According to DFT-r2SCAN, Cu5Sn (C2) has an elastic constant (C44) of 45.1 GPa, an elastic constant (C55) of 49.4 GPa, an elastic constant (C66) of 22.1 GPa, an elastic constant (C15) of 2.6 GPa, an elastic constant (C25) of -2.2 GPa and an elastic constant (C35) of 0.7 GPa.
According to DFT-r2SCAN, orthorhombic Sr₄AlRuO₈ (Cmmm) has an elastic constant (C11) of 244 GPa, an elastic constant (C12) of 84.6 GPa, an elastic constant (C13) of 67.9 GPa, an elastic constant (C22) of 250 GPa, an elastic constant (C23) of 84.2 GPa and an elastic constant (C33) of 243 GPa.
At the DFT-r2SCAN level, tetragonal Y₃Si₆N₁₁ (P4bm) shows an elastic constant (C11) of 273 GPa, an elastic constant (C12) of 140 GPa, an elastic constant (C13) of 55.8 GPa, an elastic constant (C33) of 327 GPa, an elastic constant (C44) of 91.4 GPa and an elastic constant (C66) of 143 GPa.
At the DFT-r2SCAN level, SrMgPd4Sb2 (R-3m) shows an elastic constant (C11) of 146 GPa, an elastic constant (C12) of 88.9 GPa, an elastic constant (C13) of 51.5 GPa, an elastic constant (C33) of 80.7 GPa, an elastic constant (C44) of 23.2 GPa and an elastic constant (C14) of -6.0 GPa.